Simulation summary

compound & symmetry & method & result \\
\hline
Ga2PoSe4 & I4/m, tetragonal & r2SCAN+rVV10 & hole mass (in the ab plane) 1.0 m_e; hole mass (along c) 0.60 m_e \\
Rb4Ca3Cl10 (rubidium calcium chloride) & I4/mmm, tetragonal & r2SCAN+rVV10 & hole mass (in the ab plane) 5.1 m_e; hole mass (along c) 5.0 m_e \\
BaPdP2O8 & C2/m, monoclinic & r2SCAN & hole mass (along b) 2.0 m_e; hole mass (along a) 4.1 m_e \\
BaTi3B4O12 & C2, monoclinic & r2SCAN+U & hole mass (at 16° from the normal to the ab plane) 11 m_e \\